Computed values

W₂Nb₂Si₃Ge (space group Pm, No. 6) / r2SCAN meta-GGA / electron-phonon coupling constant λ: 0.515 / electrons' mean free path at 300 K: 5.602 nm
BaTaO₃ (space group Pm3̄m, No. 221), with the lattice vectors of BaScO₃ / DFT (PBEsol) / electron-phonon coupling constant λ: 0.239 / electrons' mean free path at 300 K: 13.69 nm
ZrNb2C2 (space group Immm) / r2SCAN meta-GGA / electron-phonon coupling constant λ: 0.287 / electrons' mean free path at 300 K: 10.37 nm
BaAgAl₂Si (space group Imm2, No. 44), with the lattice vectors of BaMgAl₂Si / r2SCAN meta-GGA / electron-phonon coupling constant λ: 0.404 / electrons' mean free path at 300 K: 7.533 nm
TiAl6 (space group C2/m) / DFT (PBEsol) / electron-phonon coupling constant λ: 0.672 / electrons' mean free path at 300 K: 4.320 nm
CaAg₅ (space group F4̄3m, No. 216) / r2SCAN meta-GGA / electron-phonon coupling constant λ: 0.385 / electrons' mean free path at 300 K: 11.04 nm
TaVW₂ (space group P2/m, No. 10), with the lattice vectors of TaNbW₂ / r2SCAN meta-GGA / electron-phonon coupling constant λ: 0.651 / electrons' mean free path at 300 K: 5.748 nm
BaZn (space group Pm3̄m, No. 221) / DFT (PBEsol) / electron-phonon coupling constant λ: 0.532 / electrons' mean free path at 300 K: 5.650 nm
MgYCu4 (space group F-43m) / r2SCAN meta-GGA / electron-phonon coupling constant λ: 0.255 / electrons' mean free path at 300 K: 10.38 nm
MoP₂ (space group Cmc2₁, No. 36) / r2SCAN meta-GGA (remark: doubtful) / electron-phonon coupling constant λ: 0.178 / electrons' mean free path at 300 K: 16.38 nm
NbO (space group Pm-3m), at 2.5 GPa / DFT (PBEsol) / electron-phonon coupling constant λ: 0.460 / electrons' mean free path at 300 K: 9.372 nm
Al (space group Fm3̄m, No. 225) / r2SCAN meta-GGA / electron-phonon coupling constant λ: 0.391 / electrons' mean free path at 300 K: 26.44 nm [measured: electron–phonon coupling constant = 0.39 (crystalline state)]
CoCuIn₃ (space group P3m1, No. 156), +3% isotropic strain within the (112̄0) plane / r2SCAN meta-GGA / electron-phonon coupling constant λ: 0.177 / electrons' mean free path at 300 K: 14.63 nm
TiMo₃ (space group Fm3̄m, No. 225) / DFT (PBEsol) / electron-phonon coupling constant λ: 0.342 / electrons' mean free path at 300 K: 9.843 nm
Sc3Ir2Ni (space group Cmmm) / r2SCAN meta-GGA / electron-phonon coupling constant λ: 0.132 / electrons' mean free path at 300 K: 20.88 nm
TiZrGe (space group Ima2, No. 46), with the lattice vectors of TiNbGe / DFT (PBEsol) / electron-phonon coupling constant λ: 0.260 / electrons' mean free path at 300 K: 7.274 nm
VPd2Ag (space group P4/mmm) / DFT (PBEsol) (remark: doubtful) / electron-phonon coupling constant λ: 0.670
C54 TiSi₂, +2.4% uniaxial deformation along [001], cell otherwise fixed / r2SCAN meta-GGA / electron-phonon coupling constant λ: 0.311 / electrons' mean free path at 300 K: 10.81 nm
TaTiC (space group Cm, No. 8), with the lattice vectors of TaVC / DFT (PBEsol) / electron-phonon coupling constant λ: 0.508 / electrons' mean free path at 300 K: 2.555 nm
W₅Ti₃ (space group Pm, No. 6) / r2SCAN meta-GGA / electron-phonon coupling constant λ: 0.675 / electrons' mean free path at 300 K: 1.779 nm
B19 NbPt / DFT (PBEsol) / electron-phonon coupling constant λ: 0.412 / electrons' mean free path at 300 K: 6.508 nm
TaTiSi₄ (space group Amm2, No. 38), with the lattice vectors of ZrTiSi₄ / r2SCAN meta-GGA / electron-phonon coupling constant λ: 0.729 / electrons' mean free path at 300 K: 3.398 nm
Ti3Ru4Ta (space group Pmmm) / r2SCAN meta-GGA / electron-phonon coupling constant λ: 0.247 / electrons' mean free path at 300 K: 20.02 nm
TaMoCuPt (space group Pmmm), on the lattice of TaMoIrPt / DFT (PBEsol) / electron-phonon coupling constant λ: 0.623 / electrons' mean free path at 300 K: 4.398 nm